DFT results

We ran RPBE on Ru_Al in RuAl [No. 221] and found that its local magnetic moment of the Ru defect atom, positive when parallel to the cell's total moment is 1.27 μB.
We ran RPBE on Ru on Si's site in CoSi [P213] (remark: it's magnetic in only some functionals) and found that its local magnetic moment of the Ru defect atom, positive when parallel to the cell's total moment is 0.00 μB.
We ran PBEsol on Ru_Al in Ru2Al3 [No. 139] (Al (2a) site) and found that its local magnetic moment of the Ru defect atom, positive when parallel to the cell's total moment is 1.11 μB.